DFT results

1. monoclinic HfLi2Rb2Te4 (C2/m, monoclinic): HSE06 theoretical band gap 1.15 eV
2. cubic PPtRu (F-43m, cubic), ε_biax = -1% in the (110) plane: r²SCAN density of states within about 0.2 eV of the Fermi level 0.324 states/eV per atom, mean Fermi velocity 8.911 10⁵ m/s, energy relative to the unstrained cell 3.447 meV/atom, mean in-plane stress, positive in tension -3.896 GPa
3. HfTa2NbC3 (R3m): OFR2 density of states within about 0.2 eV of the Fermi level 0.667 states/eV per atom
4. orthorhombic Ag3Sr (Pmmn, orthorhombic): HSE06 density of states within about 0.2 eV of the Fermi level 0.334 states/eV per atom, energy relative to the R-3m structure -0.44 meV/atom
5. rhombohedral O6SbSc2Ti (R3, rhombohedral): r²SCAN (remark: doubtful) mean electron mass 3.21 m_e
6. Al4BN4Sb (R3m), at 1 GPa: r²SCAN volume 12.4 Å³/atom
7. CdMg4S2Se3 (I-4m2): PET-OMat-S (machine-learned potential) lowest optical phonon at the zone centre (negative if imaginary) 43.30 cm⁻¹
8. tetragonal HfRu5Si4 (P4/mmm, tetragonal): SOGGA energy of formation -0.76 eV/atom